Computed values

When Cr2MoSi6 (space group C222) ((010) biaxial strain, ε = -0.5%) is calculated with PBEsol, the energy relative to the unstrained cell is 1.062 meV/atom and the mean in-plane stress, positive in tension is -2.538 GPa. We ran r2SCAN on ordered Ge0.5Si0.5O2 (space group Cmmm) (under +3% shear between [001] and [010]) and found that its energy relative to the unstrained cell is 4.132 meV/atom and its shear stress is 5.177 GPa. When BiFe2O6Ti (space group R3) (ε_[1-100] = +1.6%, uniaxial) is calculated with PET-OMat-S (machine-learned potential) (remark: not the ground state), the energy relative to the unstrained cell is 1.347 meV/atom and the uniaxial stress, positive in tension is 2.286 GPa. When Co3Cu (space group P-6m2) (under +3.38% shear between [1-100] and [0001]) is calculated with MACE-MPA-0 (machine-learned potential), the energy relative to the unstrained cell is 2.386 meV/atom and the shear stress is 1.988 GPa. We ran PBEsol on Re3Mn3In2C2 (space group P4mm) (+1% biaxial strain in the (110) plane, other dimensions held) (remark: not the ground state; doubtful) and found that its energy relative to the unstrained cell is 2.757 meV/atom. We ran PBEsol on AgF2HLi2 (space group P-3m1) ((0001) biaxial strain, ε = +3%) and found that its energy relative to the unstrained cell is 4.963 meV/atom and its mean in-plane stress, positive in tension is 3.023 GPa. When NbO5Ta (space group Pmm2) ((100) biaxial strain, ε = -2%) is calculated with SevenNet-0 (machine-learned potential), the energy relative to the unstrained cell is 10.74 meV/atom and the mean in-plane stress, positive in tension is -6.337 GPa. We ran EAM (force field) on AlCu (space group P-6m2) (ε_[1-100] = -1%, uniaxial) and found that its energy relative to the unstrained cell is 0.530 meV/atom and its uniaxial stress, positive in tension is -1.313 GPa. When ordered Cd0.75Hg0.25Te (space group Pm) (ε_[010] = -3%, uniaxial) is calculated with optB88-vdW, the energy relative to the unstrained cell is 3.480 meV/atom and the uniaxial stress, positive in tension is -0.984 GPa. We ran PBEsol on MgO7Zn6 (space group C2/m) (ε_[010] = -2.4%, uniaxial) and found that its energy relative to the unstrained cell is 3.953 meV/atom and its uniaxial stress, positive in tension is -5.467 GPa. We ran PET-OMat-S (machine-learned potential) on HfO8TiZr2 (space group I-42m) ((110) biaxial strain, ε = -1.5%) and found that its energy relative to the unstrained cell is 2.158 meV/atom and its mean in-plane stress, positive in tension is -2.273 GPa. When Ag4O4PbSr (space group C2) ((010) biaxial strain, ε = +1.5%) is calculated with PBE, the energy relative to the unstrained cell is 1.829 meV/atom and the mean in-plane stress, positive in tension is 1.040 GPa.